Calculated properties

Experiment gives CaO2 (I4/mmm) a density of 3.23 g/cm³. DFT (r2SCAN) gives CaO2 (calcium oxide) [Pa-3, cubic] a calculated density of 3.02 g/cm3, a ΔE vs. competing phases of 67 meV atom⁻¹ and an energy of cohesion of 4.68 eV per atom.
r2SCAN+U predicts that La2FeAlO6 [Cmmm] has a calculated density of 6.61 g/cm3 and a ΔE vs. competing phases of 44 meV atom⁻¹.